{"compound": "bcc W Σ5 (210)[001] symmetrical tilt grain boundary containing Mg", "system": "W-site substitution, solute areal density 1.11 nm⁻²", "method": "r2SCAN", "nearest-neighbor Mg-W distance (shortest) [Å]": 2.89, "q_Bader(Mg solute) [e]": 1.60, "GB expansion along the plane normal, referenced to the clean GB [Å]": 0.02}